When Ba2GeSe2S2 (P21/m, no. 11) is calculated with GW (G0W0 from HSE06), the calculated Eg (direct) is 3.624 eV.

We ran PBEsol on Ni10Pd4CoFe (C2/m, no. 12) and found that its heat of formation is 0.06 eV/atom.

We ran PBEsol on CoMoNb (P1, no. 1) and found that its average DOS within approximately ±0.4 eV of the Fermi level is 1.066 states/eV per atom and its configurational energy (I4mm ordering taken as zero) is 61.51 meV/atom.

When CsH (Pm-3m, no. 221) (+1% isotropic strain within the (111) plane) is calculated with r2SCAN, the effective mass of electrons is 0.41 m_e.

When Zn2Cd3Se4Te (R3m, no. 160) is calculated with r2SCAN, the lattice parameter along the a axis is 4.250 Å, the c-axis length is 52.79 Å, the crystallographic density Dx is 5.499 g/cm3 and the mean NN distance is 2.581 Å.

When Co6Mn5Ge (Immm, no. 71) is calculated with r2SCAN, the bulk modulus B0 is 207 GPa.

We ran PBEsol on Au2Pd (Cmmm, no. 65) and found that its volume per atom is 16.1 Å^3/atom.

When Ba2YNbO6 (Fm-3m) (+2.4% biaxial strain in the (001) plane, other dimensions held) is calculated with r2SCAN (remark: doubtful), the mh* (harmonic average over directions) is 1.518 m_e.